{"formula": "rutile TiO₂ with 2 Ti replaced by Al and 1 oxygen vacancy in a supercell of 8 formula units", "case": "lowest arrangement found, (101) film at 0% biaxial strain, space group Cm, the ideal rutile cell's axes", "xc": "DFT-LDA", "remark": "not checked against measurements; undoped rutile TiO2 comes out much too soft; includes local shifts around the defects", "mean polar displacement of Ti along a [Å]": 0.033, "mean polar displacement of Ti along b [Å]": 0.033, "mean polar displacement of Ti along c [Å]": 0.041, "ionic polarization from formal charges [μC/cm²]": 11.5}